formula  theory  shortest C–Co bond length between adsorbate and surface [Å]  shortest H–Co bond length between adsorbate and surface [Å]  shortest N–Co bond length between adsorbate and surface [Å]  maximum C-H bond length within the adsorbate [Å]  intramolecular C–N bond length of the adsorbed species [Å]  intramolecular N–H bond length of the adsorbed species [Å]
CH2NH on the (0001) surface of cobalt  rev-vdW-DF2  2.06  1.79  1.95  1.15  1.40  1.02